According to DD-RSH-CAM, a Ta antisite on the Nb site in Li$_8$TaNb$_7$O$_{24}$ (No. 146) (Wyckoff site 9b, x = 0.0, y = 0.5, z = 0.28) (remark: further charges may be stable) has a transition level (0/4+) above E$_v$ of 1.77 eV and a transition level (0/4+) below E$_c$ of 4.44 eV.
At the r²SCAN with HSE06 band edges level, an O vacancy in LiGaSi$_2$O$_6$ clinopyroxene (No. 15) (8f site, fractional coordinates 0.13, 0.26, 0.67) (remark: further charges may be stable; The perfect crystal gains by a distortion that a defect or a carrier set off in another calculation, so it is probably unstable at 0 K, and these numbers are for the undistorted form) shows a transition level (0/2+) above E$_v$ of 3.65 eV and a transition level (0/2+) below E$_c$ of 2.86 eV.